| formula | system | method | mean distance to the nearest neighbour [Å] | height between the outermost atoms [Å] | distance from a replaced site to the nearest atom of the rest of the film [Å] |
|---|---|---|---|---|---|
| ScGeO | (100) film, about 7 Å thick (on the ordered crystal's own axes), with Lu for the outermost Sc | GGA-PBEsol | 2.226 | 5.785 | 2.097 |